DFT results

Formula; Case; Theory; Remark; Reactant complex energy with respect to the isolated molecule and the empty glass [eV]
a-Si:H with 10 at.% H (H12Si108 model); reaction Si-Si + H2S → Si-SH + H-Si of one molecule with one Si-Si bond, for cleavage of one 2.39 Å bond selected for a low saddle-point energy, between the attacked Si (bonded to 4 Si) and the leaving Si (bonded to 4 Si, at 94°, 120° and 124° to the bond); rev-vdW-DF2 on r2SCAN+rVV10 geometries; "not checked against measurements; a learned potential made the glass; some cells of the glass have a lower form"; -0.05
amorphous phase of La2Si2O7; reaction La-O + H2 → La-H + H-O of one molecule with one La-O bond, one representative bond of length 2.43 Å between the attacked La (bound to 8 O) and the departing O (bound to 1 Si and 2 La, at 108° and 157° to the bond); r2SCAN on r2SCAN+rVV10 geometries; "not checked against measurements; a learned potential made the glass; the search is unsure in glasses with a metal"; 0.34
amorphous phase of GeS2; reaction Ge-S + HCl → Ge-Cl + H-S of one molecule with one Ge-S bond, for one representative 2.22 Å Ge–S bond, attacked Ge coordinated by 4 S, leaving S by 2 Ge, Ge–S–Ge angle 106°; r2SCAN+rVV10; "not checked against measurements; a learned potential made the glass"; -0.36
amorphous phase of WO3; reaction W-O + H2S → W-SH + H-O of one molecule with one W-O bond, at one 1.7 Å bond picked for a low product, with the attacked W bonded to 4 O, and the leaving O to 1 W; r2SCAN on r2SCAN+rVV10 geometries; "not checked against measurements; a learned potential made the glass; other bonds change too; its cells are open ones, with large voids; the search is unsure in glasses with a metal"; -0.12
OSG network (SiCOH) of composition Si32C16O48H32 whose bridging units are 25% CH2; reaction Si-C + CH3OH → Si-OCH3 + H-C of one molecule with one Si-C bond, 1.86 Å bond selected for a low-energy activated complex, first shell of 3 O and 1 C for the attacked Si, 2 H and 2 Si for the leaving C, Si–C–neighbor angles 108°, 111°, 114°; PBE0-D3(BJ) on r2SCAN+rVV10 geometries; "not checked against measurements; the glass is a bond-switching model"; -0.43
P-doped amorphous SiO2 (PSG) with eight Si atoms for every P atom (simulation cell Si32P4O74); reaction Si-O + H2S → Si-SH + H-O of one molecule with one Si-O bond, one scissile bond of 1.63 Å selected for a low-lying transition state, with 4 O around the target Si and 2 Si around the leaving O, whose other bond is at 127° to it; PBE0-D3(BJ) on r2SCAN+rVV10 geometries; "not checked against measurements; the glass is a bond-switching model"; -0.35
SiCO glass without hydrogen (carbon content 9 at.%, represented by Si42C10O64); reaction Si-C + H2S → Si-SH + H-C of one molecule with one Si-C bond, at one 2.05 Å Si–C bond selected for a low transition-state energy, attacked Si coordinated by 2 O and 2 C, leaving C by 4 Si at 100°, 101° and 113° to that bond; r2SCAN on r2SCAN+rVV10 geometries; "not checked against measurements; the glass is a bond-switching model"; -0.16
hydrogenated amorphous silicon-carbon alloy (a-SiC:H) with 42 at.% H (model composition Si40C44H60); reaction Si-CH3 + H2S → Si-SH + CH4 of one molecule with one Si-CH3 bond, attack at Si in 4-fold C coordination, breaking a typical 1.88 Å bond to C, which has 3 H and 1 Si nearest neighbors and bond angles of 106°, 108° and 120° with that bond; PBE0-D3(BJ) on r2SCAN+rVV10 geometries; "not checked against measurements; the glass is a bond-switching model"; 0.27
amorphous SrTiO3; reaction Ti-O + NH3 → Ti-NH2 + H-O of one molecule with one Ti-O bond, at one 1.83 Å bond picked as typical, with the attacked Ti bonded to 5 O, and the leaving O to 2 Ti and 2 Sr at angles of 90°, 94° and 129° to the bond; r2SCAN on r2SCAN+rVV10 geometries; "not checked against measurements; a learned potential made the glass; other bonds change too; the search is unsure in glasses with a metal"; 0.93
silicon-rich amorphous SiN:H containing 13 at.% hydrogen (modeled as Si52N56H16); reaction Si-Si + NH3 → Si-NH2 + H-Si of one molecule with one Si-Si bond, attack on Si bonded to 3 N and 1 Si at one representative 2.34 Å bond, displacing Si bonded to 2 N and 2 Si at 98°, 118° and 121° to the breaking bond; rev-vdW-DF2 on r2SCAN+rVV10 geometries; "not checked against measurements; the glass is a bond-switching model; other bonds change too"; 1.07